Simulation summary

Within r2SCAN+rVV10, acetic acid adsorbed on fluorinated monoclinic HfO2(-111), with 18.3 F per nm² (associative (non-dissociative) adsorption at 0.76 nm⁻²) (remark: the surface is metastable, as it has a lower form; a bond of the surface opens) is found to have a d_min(O_ads-Hf_surf) of 2.16 angstrom, a shortest H···F hydrogen-bond distance (adsorbate O-H donor) of 1.60 angstrom, a largest change in C–O bond distance upon adsorption of -0.059 angstrom, a largest change in O–H bond distance upon adsorption of 0.027 angstrom and a largest-magnitude change in C-C bond length on adsorption (signed) of -0.015 angstrom.